{"formula": "La8Sb3As2S3", "sg": "C2/m", "xc": "DFT (PBEsol)", "transverse speed of sound in a polycrystal [km/s]": 2.503, "elastic Debye temperature [K]": 269.6}
{"formula": "Pd5PtGe3", "sg": "Amm2", "xc": "PET-OMat-S (machine-learned potential)", "transverse speed of sound in a polycrystal [km/s]": 1.801, "elastic Debye temperature [K]": 242.8}
{"formula": "Cd5HgS3TeSe2", "sg": "Cm", "xc": "Stillinger-Weber (force field)", "transverse speed of sound in a polycrystal [km/s]": 2.279, "elastic Debye temperature [K]": 250.9}
{"formula": "Cu2Ni8Co2WMo3", "sg": "I4/mmm", "xc": "PET-OMat-S (machine-learned potential)", "transverse speed of sound in a polycrystal [km/s]": 2.494, "elastic Debye temperature [K]": 365.0}
{"formula": "Pd12Fe2ZnMg", "sg": "I4/mmm", "xc": "SevenNet-l3i5 (machine-learned potential)", "transverse speed of sound in a polycrystal [km/s]": 2.469, "elastic Debye temperature [K]": 334.5}
{"formula": "YScIn4N6", "sg": "C2/m", "xc": "PET-MAD-S 1.6 (machine-learned potential)", "transverse speed of sound in a polycrystal [km/s]": 3.700, "elastic Debye temperature [K]": 524.6}
{"formula": "AuIrVNb5", "sg": "Pmm2", "xc": "DFT (r2SCAN)", "transverse speed of sound in a polycrystal [km/s]": 2.855, "elastic Debye temperature [K]": 371.1}
{"formula": "Zn2MoZr3", "sg": "Cmmm", "xc": "DFT (PBEsol)", "transverse speed of sound in a polycrystal [km/s]": 2.312, "elastic Debye temperature [K]": 295.6}
{"formula": "Ga6PSb5", "sg": "C2", "xc": "DFT (PBEsol)", "transverse speed of sound in a polycrystal [km/s]": 2.493, "elastic Debye temperature [K]": 274.9}
{"formula": "Pd2Cu3AuPt2", "sg": "Fmmm", "xc": "PET-OMAD-S (machine-learned potential)", "transverse speed of sound in a polycrystal [km/s]": 1.910, "elastic Debye temperature [K]": 266.8}
{"formula": "NiRhVTa5", "sg": "Pmm2", "xc": "PET-OMat-S (machine-learned potential)", "transverse speed of sound in a polycrystal [km/s]": 2.461, "elastic Debye temperature [K]": 323.5}
{"formula": "Co2La4Si3Ge", "sg": "Cm", "xc": "PET-OMat-S (machine-learned potential)", "transverse speed of sound in a polycrystal [km/s]": 2.252, "elastic Debye temperature [K]": 265.8}
{"formula": "W2Ta2Zr3HfSi4", "sg": "Pm", "xc": "MACE-MPA-0 (machine-learned potential)", "transverse speed of sound in a polycrystal [km/s]": 3.214, "elastic Debye temperature [K]": 411.8}
{"formula": "LiCu2TaSeS3", "sg": "Cm", "xc": "SevenNet-0 (machine-learned potential)", "transverse speed of sound in a polycrystal [km/s]": 1.610, "elastic Debye temperature [K]": 185.2}
{"formula": "Sr2Ca2Mg2P2BiSb", "sg": "Cm", "xc": "SevenNet-l3i5 (machine-learned potential)", "transverse speed of sound in a polycrystal [km/s]": 2.218, "elastic Debye temperature [K]": 239.5}
{"formula": "Pt3Pd3Cr2", "sg": "Fmmm", "xc": "MACE-MPA-0 (machine-learned potential)", "transverse speed of sound in a polycrystal [km/s]": 2.553, "elastic Debye temperature [K]": 343.9}